DFT results

| formula | space group | system | theory | result |
|---|---|---|---|---|
| AgHfGe2 | P4/nmm, #129 | Si substitutional on Ge (Si_Ge) (next to 4 Ge and 4 Hf), 1 out of 16 | HSE06 | density of states within about 0.4 eV of the Fermi energy 0.339 states/eV per atom |
| ScBaP | P4/nmm, #129 | neutral Sc vacancy (V_Sc), relative to the pure elements, supercell of 24 atoms | PBEsol | E_f 1.20 eV |
| AuNi8 | I4/mmm, #139 | neutral antisite Au on the Ni sublattice (Au_Ni) (next to 2 Au and 10 Ni), 27-atom supercell | AM05 | density of states within about 0.4 eV of the Fermi energy 1.527 states/eV per atom; spin polarisation near the Fermi level -60.19 %; net magnetic moment of the simulation cell (spin only) 12.58 Bohr magnetons; largest atomic spin magnetic moment 0.589 Bohr magnetons |
| Nb3Be2 | P4/mbm, #127 | vanadium substitutional on Nb (12-fold site), 1 out of 18 | PBEsol | density of states within about 0.4 eV of the Fermi energy 0.915 states/eV per atom |